Formula & Space group & Functional & Cell volume per atom [A^3/atom] \\
\hline
In₄PN₃ & P4̄3m, cubic & PET-OMat-S (machine-learned potential) & 18.4 \\